Simulation summary

* Na2NdPd2 in P4/mbm, face: (0 0 1): a learned potential, on slabs that it relaxed and DFT didn't weighted surface energy ⟨γ⟩ from the Wulff construction (slabs optimised with an ML potential, not with DFT) 0.44 J/m^2, Wulff area fraction of the main facet family from slabs relaxed with a machine-learning potential but not with DFT 75 %, flatness of the Wulff polyhedron based on surface slabs relaxed only with a machine-learned force field 1.79, elongation of the equilibrium crystal shape from slabs relaxed with a machine-learned potential rather than DFT 1, ECS sphericity from MLFF-relaxed slabs without DFT relaxation 0.86, Wulff area fraction of {001} from slabs relaxed with a machine-learned potential and not with DFT 2 %
* CsIn2Te4 in C2/m: a learned potential, on slabs that it relaxed and DFT didn't weighted surface energy ⟨γ⟩ from the Wulff construction (slabs optimised with an ML potential, not with DFT) 0.23 J/m^2, Wulff area fraction of the main facet family from slabs relaxed with a machine-learning potential but not with DFT 34 %, flatness of the Wulff polyhedron based on surface slabs relaxed only with a machine-learned force field 1.2, elongation of the equilibrium crystal shape from slabs relaxed with a machine-learned potential rather than DFT 1.68, ECS sphericity from MLFF-relaxed slabs without DFT relaxation 0.86
* CsTa2O5F in P4_12_12, tetragonal: a learned potential, on slabs that it relaxed and DFT didn't weighted surface energy ⟨γ⟩ from the Wulff construction (slabs optimised with an ML potential, not with DFT) 1.07 J/m^2, Wulff area fraction of the main facet family from slabs relaxed with a machine-learning potential but not with DFT 35 %, flatness of the Wulff polyhedron based on surface slabs relaxed only with a machine-learned force field 1.09, elongation of the equilibrium crystal shape from slabs relaxed with a machine-learned potential rather than DFT 1, ECS sphericity from MLFF-relaxed slabs without DFT relaxation 0.96
* Sc3Ge2Te in Pmmn, orthorhombic: a learned potential, on slabs that it relaxed and DFT didn't weighted surface energy ⟨γ⟩ from the Wulff construction (slabs optimised with an ML potential, not with DFT) 0.58 J/m^2, Wulff area fraction of the main facet family from slabs relaxed with a machine-learning potential but not with DFT 60 %, flatness of the Wulff polyhedron based on surface slabs relaxed only with a machine-learned force field 3.23, elongation of the equilibrium crystal shape from slabs relaxed with a machine-learned potential rather than DFT 1.04, ECS sphericity from MLFF-relaxed slabs without DFT relaxation 0.71
* Ho8Mg5Ni6 in P4/mbm, tetragonal, face: (0 0 1): a learned potential, on slabs that it relaxed and DFT didn't weighted surface energy ⟨γ⟩ from the Wulff construction (slabs optimised with an ML potential, not with DFT) 1.10 J/m^2, Wulff area fraction of the main facet family from slabs relaxed with a machine-learning potential but not with DFT 43 %, flatness of the Wulff polyhedron based on surface slabs relaxed only with a machine-learned force field 1, elongation of the equilibrium crystal shape from slabs relaxed with a machine-learned potential rather than DFT 1.26, ECS sphericity from MLFF-relaxed slabs without DFT relaxation 0.94, Wulff area fraction of {001} from slabs relaxed with a machine-learned potential and not with DFT 1 %
* Y4Te5 in I4/m, tetragonal, face: (0 0 1): a learned potential, on slabs that it relaxed and DFT didn't weighted surface energy ⟨γ⟩ from the Wulff construction (slabs optimised with an ML potential, not with DFT) 0.57 J/m^2, Wulff area fraction of the main facet family from slabs relaxed with a machine-learning potential but not with DFT 59 %, flatness of the Wulff polyhedron based on surface slabs relaxed only with a machine-learned force field 1.13, elongation of the equilibrium crystal shape from slabs relaxed with a machine-learned potential rather than DFT 1, ECS sphericity from MLFF-relaxed slabs without DFT relaxation 0.83, Wulff area fraction of {001} from slabs relaxed with a machine-learned potential and not with DFT 34 %
* BaGdCo3B3F in P4/nmm, tetragonal: a learned potential, on slabs that it relaxed and DFT didn't weighted surface energy ⟨γ⟩ from the Wulff construction (slabs optimised with an ML potential, not with DFT) 0.98 J/m^2, Wulff area fraction of the main facet family from slabs relaxed with a machine-learning potential but not with DFT 66 %, flatness of the Wulff polyhedron based on surface slabs relaxed only with a machine-learned force field 4.03, elongation of the equilibrium crystal shape from slabs relaxed with a machine-learned potential rather than DFT 1, ECS sphericity from MLFF-relaxed slabs without DFT relaxation 0.69
* NaLi5Au3Sn3 in P3m1, trigonal: a learned potential, on slabs that it relaxed and DFT didn't weighted surface energy ⟨γ⟩ from the Wulff construction (slabs optimised with an ML potential, not with DFT) 0.51 J/m^2, Wulff area fraction of the main facet family from slabs relaxed with a machine-learning potential but not with DFT 56 %, flatness of the Wulff polyhedron based on surface slabs relaxed only with a machine-learned force field 2.5, elongation of the equilibrium crystal shape from slabs relaxed with a machine-learned potential rather than DFT 1, ECS sphericity from MLFF-relaxed slabs without DFT relaxation 0.76